FePtCu2 in I4/mmm / DFT-HSE06 / calculated band gap: 0.00 eV